Computed values

Bi substituting for Pb (site 1 of 4) in Pb4S3Te [Pm] (1 in 16) was studied in r2SCAN (remark: doubtful: it includes the strain energy of another functional's geometry), where its substitution energy E<sub>sub</sub> equals 1.2 eV.
Within r2SCAN, Cl replacing F (Cl<sub>F</sub>) in AgF<sub>6</sub>Rb<sub>2</sub>Sc [#139] (1 in 18) is found to have a substitution energy E<sub>sub</sub> of 2.2 eV.
Within vdW-DF-C09, Au substituting for Ag (next to 3 Ga and 6 Sc) in ScAgGa [P31m] (1 in 9) (remark: doubtful: it includes the strain energy of another functional's geometry) is found to have a substitution energy E<sub>sub</sub> of -1.1 eV.
Sn replacing Ga (Sn<sub>Ga</sub>) in GaSb<sub>3</sub>Zr<sub>2</sub> [#115] (1 in 4) was studied in HSE06, where its substitution energy E<sub>sub</sub> equals 0.4 eV.